DFT results

formula & system & method & remark & nuclear quadrupole coupling constant C_Q of ⁶⁷Zn [MHz] & quadrupolar asymmetry \\
\hline
amorphous InGaZnO4 of low density (5.24 g/cm³) & Zn atom (neighbours O at 1.87, 1.90 and 1.94 Å; nearest metal Ga at 3.12 Å; 3.5 Å from the defect) at interstitial H (charge +1; as a hydroxyl; nearest metals Zn at 2.5 Å, In at 2.7 Å, Ga at 3.2 Å, Ga at 3.4 Å and Zn at 3.5 Å) & LAK on r2SCAN geometries & such values missed their lab check; a learned potential made the glass & 51.8 & 0.16 \\